r2SCAN+rVV10 predicts that RaSb₂F₁₂ [C2] has an average Bader charge of Ra of 1.82 e, an average Bader charge of Sb of 3.38 e and an average Bader charge of F of -0.72 e.